DFT results

Task: estimate the r2SCAN on HSE06 geometries result for substitutional F on the O site paired with substitutional Mg on the Al site in θ-alumina (charge -1, spin 1/2, on the O site with 3 Al at a mean 1.83 Å and the Al site with 6 O at a mean 1.93 Å, about C1 symmetry, nucleus: O with 2 Al at 1.74 to 1.79 Å and 1 Mg at 1.99 Å, 3.46 Å from the atom with the most spin) (remark: this charge is never the stable one; in a test radical the isotropic part was over 25% off the all-electron value).
Answer: isotropic ¹⁷O hyperfine coupling a -79.0 MHz and axial ¹⁷O hyperfine coupling b (A∥ = a + 2b) -5.80 MHz

Task: estimate the PBEsol on HSE06 geometries result for substitutional Ti on the Hf site paired with interstitial H in hafnium oxide (space group Pca2₁, No. 29) (charge +2, spin 1/2, about C1 symmetry, nucleus: O with 1 Ti at 1.89 Å and 2 Hf at 2.23 to 2.55 Å, 2.23 Å from the atom with the most spin) (remark: the electron may be partly the host's own).
Answer: isotropic ¹⁷O hyperfine coupling a -30.3 MHz, axial ¹⁷O hyperfine coupling b (A∥ = a + 2b) -61.9 MHz, quadrupole coupling eQVzz/h of ¹⁷O -5.52 MHz and net spin on the atom (in its Voronoi cell) 0.406 electrons

Task: estimate the HSE06 result for substitutional N on the O site paired with substitutional Ti on the Zr site in monoclinic zirconia (space group P2₁/c, No. 14) (charge +2, spin 1/2, on the O site with 3 Zr at a mean 2.09 Å, about C1 symmetry, nucleus: O with 1 N at 1.36 Å, 2 Zr at 2.26 to 2.28 Å and 1 Ti at 2.28 Å, 1.36 Å from the atom with the most spin).
Answer: isotropic ¹⁷O hyperfine coupling a -11.7 MHz, axial ¹⁷O hyperfine coupling b (A∥ = a + 2b) -21.1 MHz, quadrupole coupling eQVzz/h of ¹⁷O -11.2 MHz, field-gradient asymmetry η 0.41, net spin on the atom (in its Voronoi cell) 0.121 electrons and net s spin on the atom (in its PAW sphere) 0.002 electrons